Simulation summary

[rev-vdW-DF2] IrF on I/Ir(111) at an I precoverage of 2.9 atoms/nm², 1.03 nm² cell (remark: this method missed its lab check on clean surfaces): formation energy (against Ir(s), HF(g) and H2(g)) = 0.75 eV, change in adsorption energy from the clean surface (positive if weaker) = 0.05 eV
[ωB97X-D3(BJ)] gas-phase oxidative addition WCp2 + CH3OH → WH(CH3O)Cp2: Hirshfeld charge on the W in the first reactant = 0.20 e, O-H distance (reacting bond in the second reactant) = 0.96 Å, O-H Mayer bond order (reacting bond in the second reactant) = 0.98, Hirshfeld charge on the O in the second reactant = -0.26 e
[CCSD(T)//ωB97X-D3(BJ)] dissociative electron ionisation of an isolated SiF2I2 molecule into SiF2I⁺, atomic iodine and 2 outgoing electrons (remark: not checked against measurements): thermochemical threshold energy at 0 K = 11.21 eV
[RPBE ΔSCF on r2SCAN+rVV10 geometries] bare RuAl(110) surface, surface Ru atom (bonded to 6 Al and 4 Ru, and to O of the adsorbate; level with the adsorbate-free surface's top heavy atom) beside reacted NO (split into N (on Al and Ru) and O (on Al and Ru)), coverage 1.00 per nm² (remark: its lab check passed, but had no case like this; other products may be lower): core-level Ru 3d5/2 binding-energy shift (relative to the substrate's own line) = 0.00 eV
[r2SCAN+rVV10] Mg and Hf co-doped wurtzite GaN (16.7% and 16.7% of cation sites, respectively), stress-free, one quasi-random Ga32Mg8Hf8N48 cell (remark: not checked against measurements): lattice constant a = 3.278 Å, lattice constant c = 5.208 Å
[PBE0-D3(BJ)//ωB97X-D3(BJ)] reaction WOCl4(AsH3)(g) + e⁻ → WCl4(AsH3)⁻(g) + O(g) (remark: not checked against measurements): thermochemical threshold energy at 0 K = 3.53 eV
[transition-state theory on RPBE//r2SCAN+rVV10] dimer-reconstructed Si(100)-(2×1) surface with each dimer atom capped by one H, etch step (*Si)2(*SiH)SiH + H2O(g) → (*Si)2(*SiH)Si(OH) + H2(g) (H2O replacing H), 1.18 nm² cell (remark: r2SCAN+rVV10 missed its lab check on barriers): log10 of the rate of crossing the barrier in s⁻¹ (from the gas at 1 Torr, per free site, 25 °C) = -25.0, log10 of the rate of crossing the barrier in s⁻¹ (from the gas at 1 Torr, per free site, 250 °C) = -13.1, log10 of the rate of crossing the barrier in s⁻¹ (from the gas at 1 Torr, per free site, 600 °C) = -6.6
[RPBE//r2SCAN+rVV10] H/Al(110) with 1.1 H atoms nm⁻² adsorbed on the originally clean surface, reaction 1/2 H2(g) → H(surface), 0.90 nm² cell (remark: r2SCAN+rVV10 missed its lab check): mean reaction energy (from zero up to this coverage) = 0.14 eV
[HSE06 ΔSCF] amorphous Al2O3 on amorphous Si3N4, N atom (bonded to 2 Si at 1.71 to 1.73 Å and 1 Al at 1.89 Å; 0.2 Å into the amorphous Al2O3 from the interface) in a stack (remark: atoms' shifts narrowly missed their lab check; one small model of the interface; the band offset between the layers probably has the wrong sign): core-level N 1s binding-energy shift (relative to the mean line inside the amorphous Si3N4) = -0.39 eV
[HSE06 ΔSCF on r2SCAN geometries] β-trisilicon tetranitride (#176), C interstitial defect, charge +4, atom: N with 1 C at 1.38 Å and 3 Si at 1.91 to 1.95 Å, 1.4 Å from the defect (remark: such values missed their lab check): core-level N 1s binding-energy shift (relative to the same site in the perfect crystal) = 4.89 eV, core-level N 1s binding-energy shift (relative to the mean over N's sites in the perfect crystal) = 4.59 eV
[ωB97M-V//ωB97X-D3(BJ)] dissociative electron ionisation of an isolated ZrOCl molecule into ZrO⁺, atomic chlorine and 2 outgoing electrons (remark: not checked against measurements): thermochemical threshold energy at 0 K = 11.49 eV
[rev-vdW-DF2] CH3C(C)O* → CH3CC* + O* on Cu(111) (remark: this method missed its lab check): activation barrier from the adsorbed reactant = 1.14 eV
[RPBE ΔSCF on r2SCAN+rVV10 geometries] uncovered (111) face of CoSi2 with a terminal silicon–cobalt–silicon trilayer, N atom (bonded to 2 H and C, and to Si of the surface) of intact adsorbed MeNH2, coverage 0.91 per nm² (remark: its lab check passed, but had no case like this): core-level N 1s binding energy (from the Fermi level, calibrated to one measured line) = 400.93 eV
[ωB97M-V//r2SCAN+rVV10] SiI4 adsorbed on bare Ge(100), with buckled dimers (p(2×2)), coverage 0.78 per nm², intact (remark: the same calculation in r2SCAN+rVV10 missed its lab check; partly dissociated, with a bond stretched by over 18%; at best metastable, as a reacted form is lower in r2SCAN+rVV10): adsorption energy (negative if bound) = -1.85 eV
[r2SCAN+rVV10 + harmonic transition-state theory on rescaled rev-vdW-DF2 geometries and vibrations] H penetration into Mo(110), 1.8 H atoms/nm², from its most stable site up to 2.15 Å deep to that 2.15 to 4.3 Å deep, no tunneling: log10 of the rate constant in s⁻¹ (200 °C) = 10.5, log10 of the rate constant in s⁻¹ (300 °C) = 11.0, log10 of the rate constant in s⁻¹ (400 °C) = 11.3
[transition-state theory on optB88-vdW//r2SCAN+rVV10] amorphous SiO2 with 4.1 OH per nm², reaction C4H12NSi* + NH3 → C4H14N2Si + H* at a full inhibitor layer of bis(dimethylamino)dimethylsilane (bound by SiMe2(NMe2)2 + H* → SiC4H12N* + C2H7N; 2.1 per nm²), 1.45 nm² cell, gas at 10 Pa (remark: r2SCAN+rVV10 missed its lab check on layers' densities and losses; one patch of a glass that a learned potential made; the loss may only thin the layer; the slab has a lower form): log10 of the net rate per site in s⁻¹, ignoring competing reactions (150 °C) = -9.7, log10 of the net rate per site in s⁻¹, ignoring competing reactions (250 °C) = -7.8, log10 of the net rate per site in s⁻¹, ignoring competing reactions (350 °C) = -6.5, log10 of the net rate per site in s⁻¹, ignoring competing reactions (450 °C) = -5.6
[r2SCAN+rVV10] AlMe2Cl adsorbed on bare monoclinic ZrO2(001), coverage 0.93 per nm², intact (remark: not checked against measurements; counts from the monomer, though the vapour can be largely dimers; the surface is metastable, as it has a lower form; at best metastable, as a reacted form is lower in r2SCAN+rVV10; a bond of the surface opens): adsorption energy (negative if bound) = -3.23 eV
[CCSD(T)//PBE0-D3(BJ)] gas-phase reaction [Ga(SMe)3]2 → 2 Ga(SMe)3 (remark: not checked against measurements): dissociation enthalpy at 298 K = 121.1 kJ/mol
[harmonic transition-state theory on RPBE//rev-vdW-DF2] dissociation of adsorbed CH2CHCHC into adsorbed CHCHCHC and H on the Al/Rh-terminated RhAl(110) surface: log10 of the forward rate constant in s⁻¹ (200 °C) = 7.5, log10 of the forward rate constant in s⁻¹ (300 °C) = 8.5, log10 of the forward rate constant in s⁻¹ (400 °C) = 9.3, log10 of the backward rate constant in s⁻¹ (300 °C, per site at unit coverages) = 7.4
[optB88-vdW//rev-vdW-DF2] the reaction TiCpCl2* + AlH(CH3)2Cl* → Ti(CH3)CpCl2* + AlH(CH3)Cl* on Al-terminated Al3Ti(110) (remark: the same calculation in rev-vdW-DF2 missed its lab check; a much lower path may exist): activation barrier from the separately adsorbed reactants = 1.81 eV
[r2SCAN] amorphous In-Ga-Zn-O (In:Ga:Zn = 2:1:1), O atom (bonded to 3 In and 1 Ga; 2.74 Å from the defect) at an O vacancy holding two H (charge 0; as two H on metals; the missing O was bonded to 4 In; nearest metals In at 1.9 Å, In at 2.4 Å, In at 2.6 Å, In at 3.5 Å and In at 3.6 Å) (remark: such values missed their lab check; a learned potential made the glass; includes a lasting rearrangement of the glass; the sign means little, as η is near 1): quadrupole coupling C_Q of ¹⁷O = 2.45 MHz, field-gradient asymmetry η = 0.91
[r2SCAN+rVV10] a-HfO2 with an OH site density of 6.7 sites/nm², reaction O-H* + MoO2Cl2 → O-MoO2Cl* + HCl at a full inhibitor layer of butanethiol (bound by BuSH + OH* → C4H9S* + H2O; 3.3 per nm²), 1.19 nm² cell (remark: one patch of a glass that a learned potential made): Bader charge of the reacting O atom at the transition state = -1.29 e, Bader charge of the reacting H atom at the transition state = 0.46 e, Bader charge of the reacting Mo atom at the transition state = 2.51 e, Bader charge of the reacting Cl atom at the transition state = -0.50 e
[CCSD(T)//PBE0-D3(BJ)] gas-phase reaction Ni(CO)4 → Ni(CO)3 + CO (remark: the same calculation in ωB97M-V missed its lab check; the program warned about an electronic state): reaction enthalpy at 298 K = 124.8 kJ/mol
[ωB97M-V//ωB97X-D3(BJ)] gaseous InCl(OH2), name: aquachloroindium: In 5s share of the orbital emptied by vertical ionization = 49 %, Cl 3p share of the orbital emptied by vertical ionization = 35 %, In 5p share of the orbital emptied by vertical ionization = 11 %, root-mean-square radius of the orbital emptied by vertical ionization = 2.0 Å